one H sitting in an O vacancy of amorphous In-Zn oxide having In:Zn = 1:5 / DFT (r2SCAN) (remark: a learned potential made the glass; not checked against measurements) / standard deviation over sites of the reaction energy per H of filling the vacancy from H2 gas (charge 0 when empty and +1 when filled, Fermi level at the conduction band minimum): 0.27 eV / standard deviation over sites of the reaction energy per H of filling the vacancy from H2 gas (charge +2 when empty and +1 when filled, Fermi level at the conduction band minimum): 0.42 eV